Simulation summary

Compound  Symmetry  Case  Method  Remark  Result
bcc Mo(001)/Mo(001) interface with 6.7 × 10¹⁴ Cl atoms/cm² between the two sides  -  stack order bottom → top, close-packed rows ∥  r2SCAN + Landauer transport  this method missed its lab check on sharp joins of pure metals; an idealized interface; a lower electronic state may exist; it has moments that may be an artifact  specific resistance 1.28 fΩ m²; mean electron reflection probability 61.3 %; Landauer conductance per area 0.4804 ×10¹⁵ S/m²
bare RuAl (110) substrate  -  surface Ru atom (bonded to 2 H, 6 Al and 4 Ru; 0.1 Å above the adsorbate-free surface's top heavy atom; one of 3 alike) beside reacted trisilylamine (split into H4NSi3 (on Al and Ru) and 5 × H (on Ru)), surface coverage 1.00 nm⁻²  r2SCAN on r2SCAN+rVV10 geometries  other products may be lower  Bader charge of Ru (ground state) -1.43 e; Bader charge of Ru (with the core hole, counting its charge) -1.34 e
bare (111)-oriented Cu  -  band of the bend of CH bonded to two C (the 5th highest in wavenumber of 8 such; 2 modes per cell) at the reacting site after the step aniline → NHPh* + H* (aniline dissociates at a bond to H), slab model with a cell area of 0.9 nm²  GGA-PBEsol  not checked against measurements; the product may have lower forms  infrared intensity (per cell, field normal to the surface) 0.2 km/mol
beta-silicon nitride  -  complex of the N vacancy and a P dopant on a Si site (V_N–P_Si), charge +1, spin 1/2, on the N site with 3 Si at a mean 1.74 Å, about C1 symmetry, nucleus: N with 1 P at 1.68 Å and 2 Si at 1.75 to 1.77 Å, 1.68 Å from the atom with the most spin  HSE06  this charge is never the stable one  principal ¹⁴N hyperfine value (smallest in size) 12.8 MHz; principal ¹⁴N hyperfine value (middle in size) 13.2 MHz; principal ¹⁴N hyperfine value (largest in size) 20.1 MHz; core-polarization part of the isotropic ¹⁴N hyperfine coupling -1.81 MHz
a-InGaZnO (In:Ga:Zn = 2:1:2)  -  In atom (with a share of the trapped electrons; neighbours O at 2.17, 2.17, 2.37, 2.47 and 2.56 Å; nearest metal In at 2.79 Å; 3.9 Å from the defect) at an O vacancy holding one H (charge -1; as H on metal; the missing O was bonded to 1 In, 1 Ga and 1 Zn; nearest metals Ga at 1.9 Å, Zn at 1.9 Å, In at 2.2 Å, In at 3.5 Å and Ga at 3.5 Å)  HSE06 ΔSCF on r2SCAN geometries  not checked against measurements; a learned potential made the glass; it may ionize in a larger cell; metals trap two of the electrons, and in HSE06 such forms are almost never as stable as charge +1; without the cell's charged background, about 0.2 eV higher per unit of positive charge  core-level In 3d binding-energy shift (relative to its element's mean in the defect-free film) -0.85 eV
Si4O5N2 glass  -  reaction Si-O + H2O → Si-OH + H-O of one molecule with one Si-O bond, one typical bond, r = 1.62 Å, θ(Si–O–Si) = 128°, nearest neighbors of attacked Si: 4 O, of leaving O: 2 Si  rev-vdW-DF2 on r2SCAN+rVV10 geometries  not checked against measurements; a learned potential made the glass  energy of the molecule beside the bond before it reacts (relative to the free gas and the empty glass) -0.38 eV
gas-phase reaction Al(C2H5)3 → Al(C2H5)2(CH2) + CH3  -  -  CCSD(T)//PBE0-D3(BJ)  not checked against measurements  reaction enthalpy at 298 K 336.1 kJ/mol
tantalum metal (Ta)  Im-3m  substitutional vanadium impurity  RPBE  it's magnetic in only some functionals  local magnetic moment of the V defect atom along the cell's 0.00 μB
gas-phase reaction Al(CH3CH(CH2)CH3)2(N(CH3)2) → AlH(CH3CH(CH2)CH3)(N(CH3)2) + CH3C(CH2)CH3  -  -  CCSD(T)//PBE0-D3(BJ)  the same calculation in ωB97M-V missed its lab check  reaction enthalpy at 298 K 101.1 kJ/mol
two-atom system of uncharged Rb and Os in free space  -  lowest electronic state obtained, classical binary collision, repulsive part of the potential only, energy in the centre-of-mass frame  scalar-relativistic MP2  not checked against measurements; less sure, as one determinant describes the pair poorly  momentum-transfer cross section (at 100 eV) 4.97 Å²; momentum-transfer cross section (at 300 eV) 3.26 Å²; momentum-transfer cross section (at 1000 eV) 1.86 Å²; momentum-transfer cross section (at 3000 eV) 1.03 Å²
gas-phase reaction CH3CHCCCH2 → CH3CCCCH + H2  -  -  transition-state theory on CCSD(T)//PBE0-D3(BJ) with Lindemann falloff  the same calculation in ωB97M-V missed its lab check on main-group rates  log10 of the rate constant in s⁻¹ (300 °C, in 100 Pa of N2) -17.3
bare Au(111)  -  ordered monolayer of the carboxylic acid C5H10O2 (R-COOH → RCOO* + ½ H2, R = butyl), 4.58 molecules per nm², 1 per cell  rev-vdW-DF2  without the herringbone reconstruction  number of gauche bonds in the tails 0 per cell; mean number of bonds to the surface 2 per molecule; mean bond length from the molecule's O to the surface's Au 2.24 Å